## Ge1 Rh1 Zr4 (space group No. 97)
OFR2 results
volume: 19.4 Å³/atom

## Mn3ZnC (space group Pm-3m)
r²SCAN results
volume: 12.5 Å³/atom